Ag₃Rb₂CsAsP [R3m] by rSCAN → electron effective mass 0.33 m_e
Rb₂GeClIBr₂ [Immm] by r²SCAN → electron effective mass 0.12 m_e
In5Ga3P4As4 [Cm] by GGA-PBEsol (remark: doubtful: the gap is so narrow that the bands may be inverted) → electron effective mass 0.03 m_e
Cd₂Si₂AsP₃ [C2] by HISS → electron effective mass 0.32 m_e
NbRb₃S₂Te₂ [Fmm2] by LDA → electron effective mass 0.92 m_e
ordered SrTe₀.₂₅S₀.₇₅ [Pm3̄m] by GLLB-SC → electron effective mass 0.42 m_e
HgZn₅S₆ [P1] by LDA → electron effective mass 0.14 m_e
Ge₂Sb₄STe₇ [Pm] by GGA-PBEsol (remark: doubtful: the gap is so narrow that the bands may be inverted) → electron effective mass 0.17 m_e
GaAlTeSe₄ [I4̄] by r²SCAN (remark: doubtful) → electron effective mass 0.30 m_e
ZnSrOTe [Cmc2₁] by r²SCAN → electron effective mass 0.22 m_e
ordered Na₀.₂₅Li₀.₇₅N₃ [C2/m] by r2SCAN+D3(BJ) → electron effective mass 1.22 m_e
LiNbO3-type magnesium titanium trioxide by PBEsol+U → electron effective mass 1.83 m_e